PBEsol predicts that Mg₅TaN₄ (#13) has an enthalpy of formation of -0.88 eV per atom.
r²SCAN+U gives AlWO₃ (#161) an enthalpy of formation of -2.35 eV per atom.
HSE06 predicts that MnGe₂O₆ (#136) has an enthalpy of formation of -1.67 eV per atom.
r2SCAN predicts that Cu₂TiSe₃ (#59) has an enthalpy of formation of -0.76 eV per atom.
r²SCAN+rVV10 gives HgNbHS₂ (#187) an enthalpy of formation of -0.78 eV per atom.
r²SCAN+rVV10 predicts that LuNbO₃ (#62) has an enthalpy of formation of -3.06 eV per atom.
r2SCAN gives SrMgZnN2 (P3m1) an enthalpy of formation of -0.68 eV per atom.
r2SCAN gives Sc4MgO (C2/c) an enthalpy of formation of -1.04 eV per atom.
r2SCAN predicts that HfNbO3N (P21) has an enthalpy of formation of -2.84 eV per atom.
HSE06+D3 gives SnPTe₃ (#148) an enthalpy of formation of -0.01 eV per atom.
r2SCAN gives LiBa3Ru2O9 (Cmcm) an enthalpy of formation of -2.15 eV per atom.
PBEsol predicts that Zr₂ZnSi₂As₂ (#115) has an enthalpy of formation of -0.73 eV per atom.